DFT results

When YCuAl [P-62m] is calculated with r²SCAN (remark: metallic, and in good metals electrons carry most of the heat), the electronic thermal conductivity by Wiedemann Franz at 300 K is 23 W/(m K), the bulk over shear modulus is 1.87, the longitudinal sound speed is 5.37 km/s, the transverse sound speed is 3.00 km/s, the mean sound speed is 3.34 km/s, the Debye temperature is 372 K and the minimum lattice thermal conductivity is 0.89 W/(m K).

When Y$_{3}$Ru$_{2}$Ge$_{3}$ [Cmcm] is calculated with r²SCAN (remark: metallic, and in good metals electrons carry most of the heat), the electronic thermal conductivity by Wiedemann Franz at 300 K is 9.4 W/(m K), the bulk over shear modulus is 1.75, the longitudinal sound speed is 5.18 km/s, the transverse sound speed is 2.95 km/s, the mean sound speed is 3.28 km/s, the Debye temperature is 359 K and the minimum lattice thermal conductivity is 0.83 W/(m K).

We ran r²SCAN on Rh$_{2}$PtSn [P4/mmm] (remark: metallic, and in good metals electrons carry most of the heat) and found that its electronic thermal conductivity by Wiedemann Franz at 300 K is 37 W/(m K), its bulk over shear modulus is 2.37, its longitudinal sound speed is 5.01 km/s, its transverse sound speed is 2.60 km/s, its mean sound speed is 2.91 km/s, its Debye temperature is 348 K and its minimum lattice thermal conductivity is 0.92 W/(m K).

When ThCu$_{2}$ [P6/mmm] is calculated with r²SCAN (remark: metallic, and in good metals electrons carry most of the heat), the electronic thermal conductivity by Wiedemann Franz at 300 K is 30 W/(m K), the bulk over shear modulus is 3.31, the longitudinal sound speed is 3.71 km/s, the transverse sound speed is 1.72 km/s, the mean sound speed is 1.94 km/s, the Debye temperature is 216 K and the minimum lattice thermal conductivity is 0.56 W/(m K).